First-principles data

When a sheet of YCI is calculated with PBEsol, the N(E) within ~0.4 eV of EF is 0.249 states/eV per atom.
We ran WC on a Hf-for-Ca substitution in B2 TlCa (Hf doping level: 12.5%) (remark: doubtful) and found that its N(E) within ~0.4 eV of EF is 0.580 states/eV per atom.
When a Hf-for-Zr substitution in Zr2CS MAX phase (space group P63/mmc) (Hf doping level: 6.25%) is calculated with PBEsol, the N(E) within ~0.4 eV of EF is 0.224 states/eV per atom.
When Sn3Sb2As (space group Immm) is calculated with LDA, the N(E) within ~0.4 eV of EF is 0.431 states/eV per atom, the highest zone-center phonon frequency of the computed cell is 134.1 cm^-1 and the mixing enthalpy with respect to Fm-3m SnAs and Fm-3m SnSb is 16.80 meV atom⁻¹.
When ZrHfC2 (space group R-3m) is calculated with r2SCAN+D3(BJ)+SOC (remark: doubtful), the N(E) within ~0.4 eV of EF is 0.118 states/eV per atom.
We ran r2SCAN+rVV10 on Mo2SeTe3 (space group Pm) and found that its N(E) within ~0.4 eV of EF is 0.322 states/eV per atom.
We ran r2SCAN on a B-for-N substitution (site 3 of 3) in Zr5HfN6 (space group P-6m2) (B doping level: 16.7%) and found that its N(E) within ~0.4 eV of EF is 0.343 states/eV per atom.
When PtTe2 (space group P-3m1) is calculated with LDA (remark: doubtful), the N(E) within ~0.4 eV of EF is 0.386 states/eV per atom.
We ran vdW-DF-C09 on PbSn3Ge4Si4 (space group P1) and found that its N(E) within ~0.4 eV of EF is 0.152 states/eV per atom and its mixing enthalpy with respect to Ima2 SnGeSi and Ima2 PbGeSi is 10.34 meV atom⁻¹.
When ZrMoS4 (space group Pmmn) is calculated with LDA, the N(E) within ~0.4 eV of EF is 0.580 states/eV per atom.
When a neutral Pt vacancy in Pt (27-atom supercell) is calculated with MS2, the N(E) within ~0.4 eV of EF is 1.424 states/eV per atom.
We ran PBEsol on a neutral interstitial Li atom in Sn4SiGe3 (space group P3m1) (32-atom supercell) and found that its N(E) within ~0.4 eV of EF is 0.182 states/eV per atom.
We ran PBE+D3(BJ) on a neutral Sn-on-Te antisite defect (next to 3 Sn) in SnZrS2Te2 (space group P3m1) (24-atom supercell) and found that its N(E) within ~0.4 eV of EF is 0.343 states/eV per atom.
We ran PBE on HfVO4 (space group I41md) and found that its N(E) within ~0.4 eV of EF is 0.368 states/eV per atom, its spin polarization near the Fermi level is 97.61 % and its maximum site-projected spin moment is 0.813 μB.
We ran PBEsol on a neutral La vacancy in La2SbBi (space group R-3m) (28-atom cell) (remark: doubtful) and found that its N(E) within ~0.4 eV of EF is 0.451 states/eV per atom.
When rock-salt ScS is calculated with PBEsol, the N(E) within ~0.4 eV of EF is 0.513 states/eV per atom.